TlMg15ScSi7O32 (Cm, No. 8) by r2SCAN0 → formation energy from the elements -2.99 eV per atom
CsHf6Te2 (Cmce, No. 64) by r2SCAN+rVV10 → formation energy from the elements -0.45 eV per atom
Ta5WCrC5 (Cmmm) by r2SCAN → formation energy from the elements -0.55 eV per atom
Ba2Ga6Sn9Sb2 (F-43m, No. 216) by r2SCAN+rVV10 → formation energy from the elements -0.29 eV per atom
Ni2RhO6 (P4_2/mnm, No. 136) by r2SCAN → formation energy from the elements -0.85 eV per atom
AgS2 (Pa-3, No. 205) by r2SCAN+rVV10 → formation energy from the elements -0.09 eV per atom
Sr5PbIr4O18 (P1, No. 1) by r2SCAN → formation energy from the elements -1.73 eV per atom
K2SrCu4O8 (Immm, No. 71) by r2SCAN → formation energy from the elements -1.25 eV per atom
Ir2Nb4N3 (R3m) by r2SCAN → formation energy from the elements -0.95 eV per atom
AgInSi2O6 (C2/c, No. 15) by r2SCAN → formation energy from the elements -2.29 eV per atom
Ge2Si5H2 (Pm, No. 6) by r2SCAN+D4 → formation energy from the elements 0.04 eV per atom
TiVO4 (Pmm2, No. 25) by r2SCAN+rVV10 → formation energy from the elements -2.94 eV per atom
LiB7As2P6 (P-42m) by PBEsol → formation energy from the elements -0.37 eV per atom
CoThN (P42/mmc) by r2SCAN → formation energy from the elements -0.88 eV per atom
AuSbTe (P3m1, No. 156) by r2SCAN → formation energy from the elements -0.08 eV per atom
VMnCo2 (Fm-3m, No. 225) by r2SCAN → formation energy from the elements -0.21 eV per atom
Tb6InSi2 (Immm, No. 71) by r2SCAN → formation energy from the elements -0.63 eV per atom
TiTa3PbB4 (Immm) by r2SCAN → formation energy from the elements -0.74 eV per atom
Ta2V4O9 (P-3c1, No. 165) by r2SCAN → formation energy from the elements -2.70 eV per atom
LuHfTaO6 (P212121) by HSEsol → formation energy from the elements -3.50 eV per atom
Ag3V4O12 (C2/m, No. 12) by r2SCAN → formation energy from the elements -1.89 eV per atom
Cs2Ru8Ir4Al7Ge3Si2 (P4mm, No. 99) by r2SCAN+rVV10 → formation energy from the elements -0.54 eV per atom
Hf4Zr16O37S (P1) by r2SCAN → formation energy from the elements -3.57 eV per atom
Zr2O2SeS (P4/nmm, No. 129) by r2SCAN+rVV10 → formation energy from the elements -2.75 eV per atom